Calculations on the reaction [C5H9O2]* + Ru(tmm)(CO)3 → [C5H9O2]Ru(tmm)(CO)2* + CO (Ru(tmm)(CO)3 = tricarbonyl(trimethylenemethane)ruthenium) at a full inhibitor layer of pivalic acid (bound by tBuCOOH + OH* → C5H9O2* + H2O; 2.8 per nm²), less one molecule per cell, on amorphous SiO2 with 4.1 OH per nm² (1.45 nm² cell, gas at 10 Pa) with transition-state theory on ωB97M-V//r²SCAN+rVV10 (remark: not checked against measurements; an unconfirmed saddle; one patch of a glass that a learned potential made; the slab has a lower form; with estimated vibrations) yield a log10(r_net / s⁻¹) per site at 150 °C, competing reactions neglected of -11.8, a log10(r_net / s⁻¹) per site at 250 °C, competing reactions neglected of -9.7 and a log10(r_net / s⁻¹) per site at 350 °C, competing reactions neglected of -8.3. Calculations on the reaction O-H* + HfCp2Me2 → O-Hf(C5H5)Me2* + CpH (HfCp2Me2 = bis(cyclopentadienyl)dimethylhafnium) at a full inhibitor layer of trimethoxy(propyl)silane (bound by Si(nPr)(OMe)3 + H* → SiC5H13O2* + CH4O; 2.5 per nm²) on amorphous HfO2 with 6.7 OH per nm² (1.19 nm² cell, gas at 10 Pa) with transition-state theory on HSE06-D3(BJ)//r²SCAN+rVV10 (remark: not checked against measurements; from a constrained structure, not a true saddle; one patch of a glass that a learned potential made; other bonds change too; the final products' energy is unknown; with estimated vibrations) yield a log10(r_net / s⁻¹) per site at 150 °C, competing reactions neglected of -41.6, a log10(r_net / s⁻¹) per site at 250 °C, competing reactions neglected of -34.1 and a log10(r_net / s⁻¹) per site at 350 °C, competing reactions neglected of -29.1. With transition-state theory on ωB97M-V//r²SCAN+rVV10, we obtain for the reaction C2H3O2* + H2 → AcOH + H* at a full inhibitor layer of acetic acid (bound by AcOH + NH2* → C2H3O2* + NH3; 4.3 per nm²) on a-Si3N4 surface bearing 4.3 NH2 groups and 4.3 NH groups per nm² (at a gas pressure of 10 Pa, in a 1.16 nm² simulation cell) (remark: r2SCAN+rVV10 missed its lab check on layers' densities and losses; its edge-sharing tetrahedra may be unusually reactive; one patch of a glass that a learned potential made; the loss may only thin the layer; the slab has a lower form) a log10(r_net / s⁻¹) per site at 150 °C, competing reactions neglected of -24.3, a log10(r_net / s⁻¹) per site at 250 °C, competing reactions neglected of -19.3, a log10(r_net / s⁻¹) per site at 350 °C, competing reactions neglected of -16.0 and a log10(r_net / s⁻¹) per site at 450 °C, competing reactions neglected of -13.5. With transition-state theory on r²SCAN+rVV10, we obtain for the reaction Ru(PhEt)(Et-chd) → Ru(PhEt)* + Et-chd* (Ru(PhEt)(Et-chd) = (1-ethyl-1,4-cyclohexadiene)(ethylbenzene)ruthenium) on bare (0001) face of ruthenium (at a gas pressure of 10 Pa, in a 1.01 nm² simulation cell) (remark: this method missed its lab check on sticking probabilities; a higher saddle may lie on the way; crowded by its periodic images; the adsorbed molecule has a nearly broken bond) a log10(r_net / s⁻¹) per site at 150 °C, competing reactions neglected of -2.0, a log10(r_net / s⁻¹) per site at 250 °C, competing reactions neglected of 1.2, a log10(r_net / s⁻¹) per site at 350 °C, competing reactions neglected of 3.3 and a log10(r_net / s⁻¹) per site at 450 °C, competing reactions neglected of 4.0. With transition-state theory on rev-vdW-DF2//r²SCAN+rVV10, we obtain for the reaction [C4H8O]H* + HfCl4 → [C4H8O]HfCl3* + HCl at a full inhibitor layer of butanal (bound by butanal + H* → C4H9O*; 3.0 per nm²), less one molecule per cell, on hydroxylated ZrO2(-111) in the monoclinic phase, with 4.5 bridging OH/nm² (at a gas pressure of 10 Pa, in a 1.33 nm² simulation cell) (remark: not checked against measurements; an unconfirmed saddle; with estimated vibrations) a log10(r_net / s⁻¹) per site at 150 °C, competing reactions neglected of -13.4, a log10(r_net / s⁻¹) per site at 250 °C, competing reactions neglected of -8.4 and a log10(r_net / s⁻¹) per site at 350 °C, competing reactions neglected of -4.9. Calculations on the reaction HfCpCl3 → Hf(C5H5)Cl2* + Cl* (HfCpCl3 = trichloro(cyclopentadienyl)hafnium) on bare Cu(111) (0.88 nm² cell, gas at 10 Pa) with transition-state theory on r²SCAN+rVV10 (remark: this method missed its lab check on sticking probabilities; the product can fall back, so it assumes a further step that takes 1 s) yield a log10(r_net / s⁻¹) per site at 150 °C, competing reactions neglected of 1.2, a log10(r_net / s⁻¹) per site at 250 °C, competing reactions neglected of -1.6, a log10(r_net / s⁻¹) per site at 350 °C, competing reactions neglected of -3.5 and a log10(r_net / s⁻¹) per site at 450 °C, competing reactions neglected of -4.9. Calculations on the reaction MoCp2H2 → MoH(C5H5)2* + H* (MoCp2H2 = bis(cyclopentadienyl)dihydridomolybdenum) at a full inhibitor layer of aniline (bound by aniline → C6H6N* + ½ H2; 2.0 per nm²), less one molecule per cell, on bare (110) face of tungsten (at a gas pressure of 10 Pa, in a 1.48 nm² simulation cell) with transition-state theory on optB88-vdW//r²SCAN+rVV10 (remark: not checked against measurements; an unconfirmed saddle; assumes that the H is carried off; with estimated vibrations) yield a log10(r_net / s⁻¹) per site at 150 °C, competing reactions neglected of 4.2, a log10(r_net / s⁻¹) per site at 250 °C, competing reactions neglected of 4.2 and a log10(r_net / s⁻¹) per site at 350 °C, competing reactions neglected of 4.1. Calculations on the reaction Mo(CO)5* + H2 → Mo(CO)5(H2) (which leaves the surface) on amorphous TiO2 with 4.1 OH per nm², carrying the product of Mo(CO)6 → Mo(CO)5* + CO (1.46 nm² cell, gas at 10 Pa) with transition-state theory on ωB97M-V//r²SCAN+rVV10 (remark: not checked against measurements; one patch of a glass that a learned potential made) yield a log10(r_net / s⁻¹) per site at 150 °C, competing reactions neglected of -4.5, a log10(r_net / s⁻¹) per site at 250 °C, competing reactions neglected of -2.9, a log10(r_net / s⁻¹) per site at 350 °C, competing reactions neglected of -1.8 and a log10(r_net / s⁻¹) per site at 450 °C, competing reactions neglected of -0.9.